HfZr$_{4}$N$_{5}$ (R$\bar{3}$m), $\mathrm{B_{N}}$ center (site 3 of 3), 20% B substitution | r2SCAN meta-GGA | density of states within about 0.4 eV of the Fermi level 0.318 states/eV per atom